Simulation summary

compound  method  energy difference ΔE with respect to the starting configuration [eV]
Si: the Si(001) surface with 3 P and 3 H added, and 2 Si removed, structure 3095c7  r2SCAN  -1.00
HfO2: polar orthorhombic HfO2 with 1 La, 1 O, 1 Y and 2 H added, and 2 Hf removed, in charge state −2, structure 14740b  Ours   (PBEsol)  -0.47
Ru: the Ru(0001) surface with 3 C and 1 O added, structure 0656a5  r2SCAN  -0.56
SiC: 4H-SiC with 1 C, 1 N and 1 O added, and 2 Si removed, structure 5525fc  Ours   (PBEsol)  -14.89
SiO2: α-quartz with 1 B, 2 O and 1 H added, structure c85770  Ours   (PBEsol)  0.37
Al2O3: α-Al2O3 with 1 C, 1 N and 1 O added, and 2 Al removed, in charge state −1, structure 85f333  Ours   (PBEsol)  0.64
InP: the InP(110) surface with 2 O and 2 H added, and 3 In removed, structure f1fc75  r2SCAN  -0.29
GaN: GaN with 3 Be and 2 H added, and 3 Ga removed, in charge state −1, structure f7a833  r2SCAN  -1.57